Computed values

Substitutional N next to an O interstitial defect in diamond cubic Si (charge +1, Cs symmetry, local vibrational mode: the 3rd highest of 3) was studied in r2SCAN, where its proportion of the vibrational mode's kinetic energy localised on the nitrogen of the defect equals 0.65, its squared amplitude of the normalized mass-weighted eigenvector on a Si atom 1.65 Å from the defect O equals 0.11, its squared amplitude of the normalized mass-weighted eigenvector on a Si atom 1.61 Å from the defect O equals 0.06, its squared amplitude of the normalized mass-weighted eigenvector on a Si atom 1.96 Å from the defect N equals 0.06, its kinetic energy fraction of the mode localized on the larger contributor of the 2 Si neighbors at 2.08 Å from the defect N equals 0.02 and its fraction of the mode's kinetic energy on a Si atom 2.08 Å from the defect's N atom (smaller fraction of 2 such atoms) equals 0.02.
An N atom (bonded to 2 C and Mo; N-C 1.46 Å, N-Mo 1.96 Å) of intact adsorbed Mo(NMe2)4 on Ru(0001) slab with an ordered (2×2) overlayer of O adatoms in threefold hcp positions (¼ monolayer) (coverage 0.99 per nm²) was studied in r2SCAN ΔSCF on r2SCAN+rVV10 geometries (remark: not checked against measurements; partly dissociated, with a bond stretched by over 18%), where its core-level N 1s binding-energy shift (relative to N bonded to 2 C and Mo in gaseous Mo(NMe2)4, after adding the adsorbate-free surface's work function) equals 0.28 eV, its initial-state part of the N 1s shift (relative to N bonded to 2 C and Mo in gaseous Mo(NMe2)4, after adding the adsorbate-free surface's work function) equals 2.74 eV and its final-state (screening) part of the N 1s shift (relative to N bonded to 2 C and Mo in gaseous Mo(NMe2)4, after adding the adsorbate-free surface's work function) equals -2.46 eV.
dissociative electron attachment to gas-phase SiCl$_{2}$(py) yielding SiCl$_{2}$⁻ and pyridine (py: pyridine) was studied in ωB97M-V//ωB97X-D3(BJ) (remark: not checked against measurements), where its 0 K thermochemical limit for the reaction equals -0.08 eV.
An ordered monolayer of the thiol C12H23F3S (R-SH → RS* + ½ H2, R = 12,12,12-trifluorododecyl) on bare Co(0001) was studied in optB88-vdW on rev-vdW-DF2 geometries (remark: not checked against measurements; a small difference, which magnifies errors), where its reaction energy per additional molecule as coverage goes from 3.17 to 3.81 nm⁻² (negative if favourable) equals -2.3 eV and its reaction energy per additional molecule as coverage goes from 3.81 to 4.76 nm⁻² (negative if favourable) equals -3.4 eV.
Rh3 Ti1 in Pm$\bar{3}$m, cubic (r2SCAN structure) was studied in r2SCAN + SOC, where its average Fermi velocity equals 5.45 ×10⁵ m/s.
A Cl interstitial defect in Si2 Ti1 in Fddd, orthorhombic (most stable site, Cl takes a site of Si and pushes that atom out, Cl next to 5 Ti and 10 Si, host Si displaced off the lattice sites) was studied in r2SCAN (remark: rough, from a coarse k-mesh), where its relaxation volume ΔV$_{rel}$ equals 21.2 Å³.
The 10 O atoms (those within 4 Å of the defect) at an O vacancy (charge 0; the missing O was bonded to 3 Ga; nearest metals Ga at 1.1 Å, Ga at 1.7 Å, Ga at 2.6 Å, Ga at 3.1 Å and Ga at 3.5 Å) in Ga$_{2}$O$_{3}$ with an amorphous structure was studied in r2SCAN (remark: not checked against measurements; a learned potential made the glass), where its average defect-induced change in the initial-state O 1s binding energy of the same atoms equals 0.07 eV.
F absorbed interstitially just beneath the IrAl(110) surface with Al/Ir termination (2.0 F atoms/nm², most stable site up to 2.15 Å deep) was studied in rev-vdW-DF2 (remark: this method missed its lab check on pure metals; a whole plane shifted sideways, so it may depend on the slab's size; reference state: has an imaginary mode, so a lower structure may lie near), where its energy relative to adsorbed F equals 4.57 eV.
Within LC-ωPBE-D3(BJ)/SMD//B3LYP-D4, the cleavage of the Si–N bond of the silicon nitride cluster model Si(OH)$_{3}$-NHSiH$_{3}$ by HF in aqueous solution (3 further explicit waters, etchant at 1 mol/L, associative path) (remark: this method missed its lab check; ωB97M-V's Si-N barriers are far below those from measured etch rates) is found to have an activation free energy at 25 °C (largest rise from the reactants or any earlier minimum) of 49.3 kJ/mol and a base-10 logarithm of the per-bond Eyring rate in s⁻¹ at 25 °C and an etchant concentration of 1 mol L⁻¹ of 4.2.
Within HISS, a Zn interstitial defect in zinc-blende Si$_{0.5}$Ge$_{0.5}$ in F$\bar{4}$3m, cubic (an ordered alloy, net spin 0 μB at charge +2 and 1 μB at charge +1) is found to have a mass-weighted structural difference ΔQ = (Σ m$_{i}$ ΔR_i²)^½ between charge states +2 and +1 of 0.40 amu^½ Å and a maximum atomic displacement between charge states +2 and +1 of 0.01 Å.
the Σ9(221)[1$\bar{1}$0] STGB in CsCl-type RuAl with Ru substituted for Al (1.25 solute atoms per nm²) was studied in PBEsol (remark: not checked against measurements), where its segregation energy at the most favourable site relative to the corresponding bulk RuAl site, negative if bound equals -0.55 eV.
Within ωB97M-V//ωB97X-D3(BJ), the gas-phase ligand exchange Pt(MeCp)(CH3)3 + AlH3 → PtH(MeCp)(CH3)2 + AlH2(CH3) (remark: not checked against measurements) is found to have a TS enthalpy at 298 K relative to separated reactants (singlet pathway, step 2 of 2) of -15.5 kJ/mol.
Within PBE0-D3(BJ) on r2SCAN+rVV10 geometries, the reaction Si-Si + HF → Si-F + H-Si of one molecule with one Si-Si bond in Si$_{52}$N$_{56}$H$_{16}$ supercell representing Si-rich amorphous SiN:H with 13 at% H (at one 2.6 Å bond picked for a low transition state, with the attacked Si bonded to 2 N and 2 Si, and the leaving Si to 1 N and 3 Si at angles of 109°, 112° and 126° to the bond) (remark: the same calculation in r2SCAN+rVV10 missed its lab check on reaction energies; the glass is a bond-switching model) is found to have an E(product) − E(empty glass) − E(free molecule) of -1.59 eV.
the reaction CHCCH* → CHC* + CH* on Ni/Si-terminated NiSi(111) precovered with 10.4 Si per nm² (1.16 nm² cell) was studied in RPBE//rev-vdW-DF2 (remark: not checked against measurements; the surface itself rearranges), where its reaction energy E$_{rxn}$, non-interacting separate adsorbates equals -0.09 eV.
Ti in place of Zr at the 180° domain wall on (010) in polar orthorhombic (Pca21) ZrO2 (with the tetragonal pattern reversed and the polar layers in register, which is locally Pbca, charge 0, defect at (0, 0, 0) of the non-polar parent's cell, one defect per 54 Å² of wall, wall moving with oxygen crossing the cation plane) was studied in r2SCAN+rVV10 (remark: not checked against measurements), where its easier-direction activation barrier for a domain-wall step across the defect equals 0.576 eV, its energy barrier for the domain wall to step through the defect in the harder direction equals 0.580 eV, its overall migration barrier of the domain wall past the defect in the easier direction equals 0.714 eV, its overall activation energy for the domain wall to cross the defect, harder direction equals 0.714 eV and its domain-wall motion barrier without the defect, for the same wall area equals 0.656 eV.
CHNH* → HCN* + H* on Si-terminated HfSi(210) (b < c < a) was studied in r2SCAN+rVV10//rev-vdW-DF2 (remark: the same calculation in rev-vdW-DF2 missed its lab check), where its activation energy (E$_{a}$) relative to the adsorbed reactant state equals 1.43 eV.